Simulation summary

When Niᵢ in ZnO (1 × 10^20 defects per cm^3, each with charge +2 and 2 unpaired electrons, no phonon scattering by free carriers) is calculated with PBEsol (partly with r²SCAN force constants) + T-matrix and Boltzmann transport (remark: the same calculation in r2SCAN missed its lab check on dopants that give free carriers; the defect's scattering is probably a little low; leaves out scattering by the defect's spin or reorientation), the mode-averaged phonon-defect scattering rate at 1.5 THz with only the interatomic force constants (IFCs) perturbed is 3.7 ns⁻¹, the mode-averaged phonon-defect scattering rate at 2 THz with only the interatomic force constants (IFCs) perturbed is 44 ns⁻¹, the mode-averaged phonon-defect scattering rate at 3 THz with only the interatomic force constants (IFCs) perturbed is 82 ns⁻¹ and the mode-averaged phonon-defect scattering rate at 4 THz with only the interatomic force constants (IFCs) perturbed is 94 ns⁻¹. When Ti on B's site in cubic BAs (F-43m) (charge -1, 2 unpaired electrons, Ti relaxed off the site, like an interstitial beside a vacancy, no free-carrier scattering, 1e20 defects/cm³) is calculated with HSE06 (partly with r²SCAN force constants) + T-matrix and Boltzmann transport (remark: the same calculation in r2SCAN missed its lab check on dopants that give free carriers; leaves out scattering by the defect's spin or reorientation; from a small supercell, whose images affect the defect strongly), the mode-averaged phonon-defect scattering rate at 1.5 THz with only the interatomic force constants (IFCs) perturbed is 0.92 ns⁻¹, the mode-averaged phonon-defect scattering rate at 2 THz with only the interatomic force constants (IFCs) perturbed is 3.9 ns⁻¹, the mode-averaged phonon-defect scattering rate at 3 THz with only the interatomic force constants (IFCs) perturbed is 97 ns⁻¹, the mode-averaged phonon-defect scattering rate at 4 THz with only the interatomic force constants (IFCs) perturbed is 120 ns⁻¹, the mode-averaged phonon-defect scattering rate at 6 THz with only the interatomic force constants (IFCs) perturbed is 150 ns⁻¹ and the mode-averaged phonon-defect scattering rate at 8 THz with only the interatomic force constants (IFCs) perturbed is 130 ns⁻¹. When Gd on Ga's site in β-Ga2O3 (C2/m) (octahedral Ga site, neutral, 1e20 defects/cm³) is calculated with r²SCAN + T-matrix and Boltzmann transport (remark: this method missed its lab check; the longest shear waves are probably too slow), the mode-averaged phonon-defect scattering rate at 1 THz with only the interatomic force constants (IFCs) perturbed is 0.44 ns⁻¹. We ran r²SCAN + T-matrix and Boltzmann transport on Cr on C's site in C (Fd-3m) (charge +1, 1 unpaired electron, no free-carrier scattering, 1e20 defects/cm³) (remark: this method missed its lab check on dopants that give free carriers; leaves out scattering by the defect's spin or reorientation; rough, as its electronic state depends on the k-points; sensitive to a small gap between the defect's levels) and found that its mode-averaged phonon-defect scattering rate at 4 THz with only the interatomic force constants (IFCs) perturbed is 1.6 ns⁻¹, its mode-averaged phonon-defect scattering rate at 6 THz with only the interatomic force constants (IFCs) perturbed is 11 ns⁻¹, its mode-averaged phonon-defect scattering rate at 8 THz with only the interatomic force constants (IFCs) perturbed is 95 ns⁻¹, its mode-averaged phonon-defect scattering rate at 12 THz with only the interatomic force constants (IFCs) perturbed is 290 ns⁻¹, its mode-averaged phonon-defect scattering rate at 16 THz with only the interatomic force constants (IFCs) perturbed is 190 ns⁻¹ and its mode-averaged phonon-defect scattering rate at 24 THz with only the interatomic force constants (IFCs) perturbed is 120 ns⁻¹. We ran HSE06 (partly with r²SCAN force constants) + T-matrix and Boltzmann transport on Znᵢ in MgO (neutral defects at 1e20 cm⁻³) (remark: the same calculation in r2SCAN missed its lab check) and found that its mode-averaged phonon-defect scattering rate at 2 THz with only the interatomic force constants (IFCs) perturbed is 5.3 ns⁻¹, its mode-averaged phonon-defect scattering rate at 3 THz with only the interatomic force constants (IFCs) perturbed is 33 ns⁻¹, its mode-averaged phonon-defect scattering rate at 4 THz with only the interatomic force constants (IFCs) perturbed is 330 ns⁻¹, its mode-averaged phonon-defect scattering rate at 6 THz with only the interatomic force constants (IFCs) perturbed is 280 ns⁻¹, its mode-averaged phonon-defect scattering rate at 8 THz with only the interatomic force constants (IFCs) perturbed is 290 ns⁻¹ and its mode-averaged phonon-defect scattering rate at 12 THz with only the interatomic force constants (IFCs) perturbed is 320 ns⁻¹. We ran HSE06 (partly with r²SCAN force constants) + T-matrix and Boltzmann transport on Cr on Zn's site in ZnInGaO4 (R3m) (ordered model, charge +2, 2 unpaired electrons, no free-carrier scattering, 1e20 defects/cm³) (remark: the same calculation in r2SCAN missed its lab check on dopants that give free carriers; the defect's scattering is probably a little low; leaves out scattering by the defect's spin or reorientation; the real, disordered material conducts heat much less well) and found that its mode-averaged phonon-defect scattering rate at 0.5 THz with only the interatomic force constants (IFCs) perturbed is 0.019 ns⁻¹ and its mode-averaged phonon-defect scattering rate at 1.5 THz with only the interatomic force constants (IFCs) perturbed is 3.7 ns⁻¹. When C_O in rutile GeO₂ (P4₂/mnm) (q = -1, 1 unpaired spin, defect density 1e20 cm⁻³, without phonon-carrier scattering) is calculated with HSE06 (partly with r²SCAN force constants) + T-matrix and Boltzmann transport (remark: the same calculation in r2SCAN missed its lab check on dopants that give free carriers; the defect's scattering is probably a little low; leaves out scattering by the defect's spin or reorientation), the mode-averaged phonon-defect scattering rate at 1.5 THz with only the interatomic force constants (IFCs) perturbed is 0.084 ns⁻¹, the mode-averaged phonon-defect scattering rate at 2 THz with only the interatomic force constants (IFCs) perturbed is 0.26 ns⁻¹, the mode-averaged phonon-defect scattering rate at 3 THz with only the interatomic force constants (IFCs) perturbed is 1.5 ns⁻¹, the mode-averaged phonon-defect scattering rate at 4 THz with only the interatomic force constants (IFCs) perturbed is 11 ns⁻¹, the mode-averaged phonon-defect scattering rate at 6 THz with only the interatomic force constants (IFCs) perturbed is 52 ns⁻¹ and the mode-averaged phonon-defect scattering rate at 8 THz with only the interatomic force constants (IFCs) perturbed is 34 ns⁻¹. When Cᵢ in zinc blende BP (neutral defects at 1e20 cm⁻³) is calculated with HSE06 (partly with r²SCAN force constants) + T-matrix and Boltzmann transport (remark: the same calculation in r2SCAN missed its lab check; from a small supercell, whose images affect the defect strongly), the mode-averaged phonon-defect scattering rate at 1.5 THz with only the interatomic force constants (IFCs) perturbed is 0.75 ns⁻¹, the mode-averaged phonon-defect scattering rate at 2 THz with only the interatomic force constants (IFCs) perturbed is 2.8 ns⁻¹, the mode-averaged phonon-defect scattering rate at 3 THz with only the interatomic force constants (IFCs) perturbed is 28 ns⁻¹, the mode-averaged phonon-defect scattering rate at 4 THz with only the interatomic force constants (IFCs) perturbed is 220 ns⁻¹, the mode-averaged phonon-defect scattering rate at 6 THz with only the interatomic force constants (IFCs) perturbed is 170 ns⁻¹ and the mode-averaged phonon-defect scattering rate at 8 THz with only the interatomic force constants (IFCs) perturbed is 110 ns⁻¹. We ran PBEsol (partly with r²SCAN force constants) + T-matrix and Boltzmann transport on Pt on Ga's site in wurtzite GaN (P63mc) (charge -1, 2 unpaired electrons, no free-carrier scattering, 1e20 defects/cm³) (remark: the same calculation in r2SCAN missed its lab check on dopants that give free carriers; the defect's scattering is probably a little low; leaves out scattering by the defect's spin or reorientation) and found that its mode-averaged phonon-defect scattering rate at 1 THz with only the interatomic force constants (IFCs) perturbed is 3.9 ns⁻¹, its mode-averaged phonon-defect scattering rate at 1.5 THz with only the interatomic force constants (IFCs) perturbed is 93 ns⁻¹, its mode-averaged phonon-defect scattering rate at 2 THz with only the interatomic force constants (IFCs) perturbed is 310 ns⁻¹, its mode-averaged phonon-defect scattering rate at 3 THz with only the interatomic force constants (IFCs) perturbed is 45 ns⁻¹, its mode-averaged phonon-defect scattering rate at 4 THz with only the interatomic force constants (IFCs) perturbed is 84 ns⁻¹ and its mode-averaged phonon-defect scattering rate at 6 THz with only the interatomic force constants (IFCs) perturbed is 67 ns⁻¹. When Niᵢ in baddeleyite (ZrO₂) (net charge +2 per defect, number density 1 x 10^20/cm^3, scattering by free charge carriers excluded) is calculated with HSE06 (partly with r²SCAN force constants) + T-matrix and Boltzmann transport (remark: the same calculation in r2SCAN missed its lab check on dopants that give free carriers; the defect's scattering is probably a little low; the host's anharmonic force constants fit less well than usual), the mode-averaged phonon-defect scattering rate at 1.5 THz with only the interatomic force constants (IFCs) perturbed is 2.5 ns⁻¹, the mode-averaged phonon-defect scattering rate at 2 THz with only the interatomic force constants (IFCs) perturbed is 5.8 ns⁻¹, the mode-averaged phonon-defect scattering rate at 3 THz with only the interatomic force constants (IFCs) perturbed is 23 ns⁻¹, the mode-averaged phonon-defect scattering rate at 4 THz with only the interatomic force constants (IFCs) perturbed is 76 ns⁻¹, the mode-averaged phonon-defect scattering rate at 6 THz with only the interatomic force constants (IFCs) perturbed is 120 ns⁻¹ and the mode-averaged phonon-defect scattering rate at 8 THz with only the interatomic force constants (IFCs) perturbed is 150 ns⁻¹. We ran PBEsol (partly with r²SCAN force constants) + T-matrix and Boltzmann transport on Sb_Zn in ZnTe (net charge +1 per defect, number density 1 x 10^20/cm^3, scattering by free charge carriers excluded) (remark: the same calculation in r2SCAN missed its lab check on dopants that give free carriers; the defect's scattering is probably a little low; from a small supercell, whose images affect the defect strongly) and found that its mode-averaged phonon-defect scattering rate at 0.5 THz with only the interatomic force constants (IFCs) perturbed is 1.2 ns⁻¹, its mode-averaged phonon-defect scattering rate at 1 THz with only the interatomic force constants (IFCs) perturbed is 150 ns⁻¹, its mode-averaged phonon-defect scattering rate at 1.5 THz with only the interatomic force constants (IFCs) perturbed is 51 ns⁻¹ and its mode-averaged phonon-defect scattering rate at 2 THz with only the interatomic force constants (IFCs) perturbed is 36 ns⁻¹. When interstitial Ta in zinc-blende GaAs (F-43m) (charge +2, 3 unpaired electrons, no free-carrier scattering, 1e20 defects/cm³) is calculated with HSE06 (partly with r²SCAN force constants) + T-matrix and Boltzmann transport (remark: the same calculation in r2SCAN missed its lab check on dopants that give free carriers; the defect's scattering is probably a little low; leaves out scattering by the defect's spin or reorientation), the mode-averaged phonon-defect scattering rate at 0.5 THz with only the interatomic force constants (IFCs) perturbed is 0.014 ns⁻¹, the mode-averaged phonon-defect scattering rate at 1 THz with only the interatomic force constants (IFCs) perturbed is 0.28 ns⁻¹, the mode-averaged phonon-defect scattering rate at 1.5 THz with only the interatomic force constants (IFCs) perturbed is 3.0 ns⁻¹, the mode-averaged phonon-defect scattering rate at 2 THz with only the interatomic force constants (IFCs) perturbed is 62 ns⁻¹, the mode-averaged phonon-defect scattering rate at 3 THz with only the interatomic force constants (IFCs) perturbed is 100 ns⁻¹ and the mode-averaged phonon-defect scattering rate at 4 THz with only the interatomic force constants (IFCs) perturbed is 97 ns⁻¹. We ran HSE06 (partly with r²SCAN force constants) + T-matrix and Boltzmann transport on Ag on Si's site in 4H-SiC (P63mc) (4H polytype, hexagonal (h) Si site, charge -1, 2 unpaired electrons, no free-carrier scattering, 1e20 defects/cm³) (remark: the same calculation in r2SCAN missed its lab check on dopants that give free carriers; the defect's scattering is probably a little low; leaves out scattering by the defect's spin or reorientation; rough, as its electronic state depends on the k-points; the force constants are rough) and found that its mode-averaged phonon-defect scattering rate at 2 THz with only the interatomic force constants (IFCs) perturbed is 1.6 ns⁻¹, its mode-averaged phonon-defect scattering rate at 3 THz with only the interatomic force constants (IFCs) perturbed is 10 ns⁻¹, its mode-averaged phonon-defect scattering rate at 4 THz with only the interatomic force constants (IFCs) perturbed is 55 ns⁻¹, its mode-averaged phonon-defect scattering rate at 6 THz with only the interatomic force constants (IFCs) perturbed is 340 ns⁻¹, its mode-averaged phonon-defect scattering rate at 8 THz with only the interatomic force constants (IFCs) perturbed is 200 ns⁻¹ and its mode-averaged phonon-defect scattering rate at 12 THz with only the interatomic force constants (IFCs) perturbed is 150 ns⁻¹.